Calculated properties

Pr4Ni25 (P6_3/mmc) by r²SCAN => formation enthalpy -0.14 eV/atom
KPt3 (Pm-3m) by r²SCAN => formation enthalpy 0.37 eV/atom
SrCaNi (Cmcm) by r²SCAN => formation enthalpy -0.02 eV/atom
Mg3NiNb2O9 (P321) by r²SCAN => formation enthalpy -2.74 eV/atom
Tl2TeO4 (P4_2/mbc) by r²SCAN => formation enthalpy -0.95 eV/atom
CuAlTe2 (I-42d) by HSE => formation enthalpy -0.51 eV/atom
PtCu (Fd-3m) by r²SCAN => formation enthalpy -0.17 eV/atom
Cu2AuBeZn (I4mm) by r²SCAN => formation enthalpy -0.10 eV/atom
PbGe2O6 (P-31m) by r²SCAN => formation enthalpy -1.54 eV/atom
ScHfZrAl (Pmmm) by r²SCAN => formation enthalpy -0.23 eV/atom
Mg2Ti3O8 (P6_3mc) by r²SCAN => formation enthalpy -3.23 eV/atom
Si3SbAs2 (C2/m) by r2SCAN+D4 => formation enthalpy -0.03 eV/atom
PdAlTe2 (R-3m) by r2SCAN+rVV10 => formation enthalpy -0.37 eV/atom
Dy5Zr3Ir2Al2 (F-43m) by r²SCAN => formation enthalpy -0.50 eV/atom
CuPt2Se6 (P-31m) by r2SCAN+D4 => formation enthalpy -0.30 eV/atom
CuAlI4 (P-42c) by r2SCAN+rVV10 => formation enthalpy -0.58 eV/atom
Mg6Sb2Te3 (I-4m2) by r2SCAN+rVV10 => formation enthalpy -0.77 eV/atom
Al5O3N3 (Pmm2) by r²SCAN => formation enthalpy -2.28 eV/atom
HfTiC (P6_3/mmc) by GGA-PBEsol => formation enthalpy -0.59 eV/atom
B13C3N12 (P-3m1) by r2SCANh => formation enthalpy -1.17 eV/atom
Cu2PtI5 (I4/m) by r²SCAN => formation enthalpy -0.16 eV/atom
BaTi6Ta3C6O6 (C2/m) by r²SCAN => formation enthalpy -1.96 eV/atom
Li3Y4Mg29 (P3m1) by r²SCAN => formation enthalpy 0.01 eV/atom
InGeSe3 (P-31m) by r2SCAN+rVV10 => formation enthalpy -0.51 eV/atom
CsNi27Ge9Te18 (R3m) by r2SCAN+rVV10 => formation enthalpy -0.24 eV/atom
CoSnTe (Pbca) by r²SCAN => formation enthalpy -0.08 eV/atom
SrReO4 (Ama2) by r²SCAN => formation enthalpy -2.34 eV/atom
NaBi2 (P-42_1m) by r2SCAN+rVV10 => formation enthalpy -0.13 eV/atom
SrZn4S5 (P2_13) by r2SCAN+rVV10 => formation enthalpy -1.19 eV/atom
Sc6Zr21C26 (Fm-3m) by r²SCAN => formation enthalpy -0.90 eV/atom
CsCl-type TiTc by GGA-PBEsol => formation enthalpy -0.48 eV/atom
V4CdC2 (P-3m1) by r²SCAN => formation enthalpy -0.45 eV/atom